crystal & method & remark & transition level above valence band (0/-1) [eV] & transition level below conduction band (0/-1) [eV] & transition level relative to the vacuum level (0/-1) [eV] \\
\hline
B-for-S substitution in a freestanding 1T-phase HfS$_2$ monolayer & rev-vdW-DF2 & depends on the cell's size; one charge is never the lowest in HSE06 (negative U); such values missed their lab check & 1.77 & -0.55 & -4.75 \\